Simulation summary

At the PBEsol level, tetragonal Na₂Zn₂SiSe in P4mm (+3% biaxial strain in the (001) plane, other dimensions held) shows an elastic strain energy of 9.823 meV/atom and an average in-plane normal stress (+ tensile, − compressive) of 2.650 GPa.
According to PBE, orthorhombic LuVB₄ in Pbam has a ΔH_f of -0.74 eV/atom.
At the rVV10 level, monoclinic LaVTe₄ in P2/m shows a total magnetic moment per atom of 0.23 μB per atom.
At the PBEsol level, ScN in P63mc (on the lattice of GaN) shows a calculated lowest direct band-gap energy E_dir of 2.941 eV. Experiment gives unstrained ScN (rock-salt, Fm-3m) a smallest direct gap of 2.1 eV.
According to B3LYP, 2H-SnS2 in P-3m1 has a calculated E_gap of 2.43 eV. Measurements on SnS2 (P-3m1) find a band gap of 2.21 eV (CdI2 type, indirect, optical absorption).
According to PBE, monoclinic YLuTa₂O₈ in C2 (-2.4% biaxial strain in the (001) plane) has a hole effective mass (harmonic mean over directions) of 1.790 m_0, an elastic strain energy of 11.38 meV/atom and an average in-plane normal stress (+ tensile, − compressive) of -6.114 GPa.
At the PET-OMat-S+D3(BJ) (machine-learned potential) level, trigonal In₅ScN₆ in P31m shows a V/N of 15.5 Å³/atom.
At the r2SCAN level, monoclinic Mg₅Zn₂O₇ in C2/m (+4.5% uniaxial strain along [010]) shows a low-frequency dielectric constant of 17.7.
At the MS2 level, Ca2ZrTiO6 in P4mm (remark: doubtful: it includes the strain energy of another functional's geometry) shows a ΔH_f of -3.32 eV/atom.
At the SevenNet-l3i5+D3(BJ) (machine-learned potential) level, trigonal InGaP₂ in P3m1 shows a V/N of 22.8 Å³/atom.
According to PBE, orthorhombic Pb₂SnTiO₆ in Pmm2 (+0.8% biaxial strain in the (001) plane) has an elastic strain energy of 0.878 meV/atom and an average in-plane normal stress (+ tensile, − compressive) of 1.093 GPa.
At the PBE+D3(BJ) level, trigonal Hf₂Se₃Te in P3m1 (P3m1 order with 25% unlike pairs) shows a calculated E_gap of 0.00 eV.